{"compound": "rhombohedral CoWF6", "space_group": "R-3, No. 148", "method": "PBEsol", "average volume per atom [Å³ per atom]": 13.4}
{"compound": "tetragonal TiPtNiZn", "space_group": "I-4m2, No. 119", "method": "RPA@r²SCAN", "formation enthalpy [eV per atom]": -0.65}
{"compound": "rhombohedral Ba2ScBiO6", "space_group": "R-3, No. 148", "system": "on the lattice of Pb2ScBiO6", "method": "WC", "average electron effective mass [mₑ]": 0.52}
{"compound": "orthorhombic Ba2IrPtIn4", "space_group": "Amm2, No. 38", "system": "-1% uniaxial strain along [010]", "method": "vdW-DF-C09", "remark": "doubtful", "electronic density of states near the Fermi level (within about 0.2 eV) [states/eV per atom]": 0.436}
{"compound": "Cd4MnPd5", "space_group": "P4/mmm", "method": "SevenNet-l3i5 (machine-learned potential)", "remark": "not the ground state; without LO-TO splitting", "maximum zone-center phonon frequency (no LO-TO splitting) [cm-1]": 230}
{"compound": "hexagonal CoB", "space_group": "P-6m2, No. 187", "system": "on the lattice of RuB", "method": "r2SCAN", "mean nearest-neighbour distance [Å]": 2.178, "average of the 6 shortest interatomic distances from the Co site [Å]": 2.178}
{"compound": "CrZn", "space_group": "P4/nmm", "system": "spins parallel", "method": "r2SCAN", "net magnetization [μB per atom]": 0.00}
{"compound": "Mg2LaPt", "space_group": "Cmcm", "method": "PBEsol", "average volume per atom [Å³ per atom]": 22.8}
{"compound": "SnTiSSe3", "space_group": "Pm", "method": "MACE-MPA-0 (machine-learned potential)", "remark": "doubtful: it includes the strain energy of another functional's geometry", "formation enthalpy [eV per atom]": -0.72}
{"compound": "monoclinic La3Cu2Ga2", "space_group": "C2/m, No. 12", "method": "HSE06", "average volume per atom [Å³ per atom]": 25.4}
{"compound": "monoclinic Mn2IrO4", "space_group": "P2/m, No. 10", "method": "r2SCAN", "net magnetization [μB per atom]": 1.29}
{"compound": "CrBrI2", "space_group": "Ama2", "method": "HSE06", "remark": "not the ground state", "maximum local spin moment [μ_B]": 3.149}
{"compound": "triclinic C10H2CuF12O4", "space_group": "P-1, No. 2", "system": "at 1 GPa", "method": "r²SCAN+D3(BJ)", "wavenumber of the lowest-lying optical phonon at the Brillouin zone centre (negative if imaginary) [cm-1]": 33.68}
{"compound": "cubic LiFe3C", "space_group": "Pm-3m, No. 221", "method": "r2SCAN", "remark": "doubtful", "formation enthalpy [eV per atom]": 0.21}
{"compound": "monoclinic HfV2Se6", "space_group": "C2/m, No. 12", "method": "r²SCAN+rVV10", "mass per unit volume [g cm⁻³]": 6.281, "mean nearest-neighbour distance [Å]": 2.516, "unit-cell edge length a [Å]": 13.82, "length of lattice vector b [Å]": 3.520, "length of lattice vector c [Å]": 8.660, "conventional unit-cell parameter β [degrees]": 108.8}
{"compound": "tetragonal Ag2ScGaS4", "space_group": "I-42m, No. 121", "method": "LAK", "remark": "doubtful: it includes the strain energy of another functional's geometry", "formation enthalpy [eV per atom]": -1.03}